scheelite-type barium molybdate(001) surface (space group I41/a), t_film = 6.3 Å | LDA (remark: doubtful: it includes the strain energy of another functional's geometry) | specific surface energy 0.56 J/m2
barium magnesium tin antimonide (Ba2Mg4Sn3Sb) (space group P-4m2), neutral antimony on the magnesium site (site 1 of 3), 40-site supercell | PBEsol (remark: doubtful) | density of states within about 0.4 eV of the Fermi energy 0.224 states/eV per atom
intermetallic Pt2AuCu9 (space group P4/mmm), neutral platinum vacancy, 48-atom supercell, referenced to the pure elements | MACE-MPA-0 (machine-learned potential) | formation energy 1.77 eV
S6SeTeW4 (space group Pm) | r2SCAN+D3(BJ) | average distance d_avg from Se to the 3 nearest atoms 2.534 Å | average distance d_avg from Te to the 3 nearest atoms 2.707 Å
intermetallic Ti2Pt3Zn2 (space group R-3m) | LDA | density of states within about 0.2 eV of the Fermi energy 0.590 states/eV per atom
intermetallic La2Au3GaAl4 (space group P-4m2), tin-for-aluminum substitution (site 2 of 3), 25% Sn substitution | HSEsol | density of states within about 0.4 eV of the Fermi energy 0.279 states/eV per atom
intermetallic FePd3Cu(100) surface (space group Cmcm), t_film = 5.8 Å | HSE06 (remark: doubtful: it includes the strain energy of another functional's geometry) | specific surface energy 1.53 J/m2
HgSSe2Zn2(100) surface (space group I-4m2), t_film = 8.0 Å | PBEsol | ionization potential 5.38 eV
Cd6Zn2SSe7 (space group P3m1), neutral Se vacancy (site 4 of 7), 48-atom cell | DD-r2SCANH | computed largest spacing between adjacent energy levels near the Fermi level 2.155 eV | computed HOMO-LUMO energy gap ΔEHL 2.155 eV
IrAsTe (space group P213), (001) surface, 12.3 Å film | HSE06 | computed direct band gap 0.898 eV
La4Sc4Ge4CN (space group Cmmm) | BEEF-vdW (remark: doubtful: it includes the strain energy of another functional's geometry) | mixing energy relative to La2Sc2Ge2N and La2Sc2Ge2C in the I4/mmm structure -3.326 meV atom⁻¹
iron boride (Fe7B3) (space group P63mc), carbon-for-boron substitution, sublattice concentration 1/12 | MACE-MPA-0 (machine-learned potential) | substitution energy E_sub 1.05 eV